* tantalum nickel boride (Ta₂NiB₂) (space group P4/mbm, no. 127): r2SCAN meta-GGA ε_2^inter(3 eV) 16, ε_2^inter(5 eV) 12
* La-Ni-In compound LaNiIn₅ (space group P4/mmm, no. 123): r2SCAN meta-GGA elastic stiffness constant C11 117 GPa, elastic stiffness constant C12 40.3 GPa, elastic stiffness constant C13 40.6 GPa, elastic stiffness constant C33 117 GPa, elastic stiffness constant C44 21.3 GPa, elastic stiffness constant C66 42.9 GPa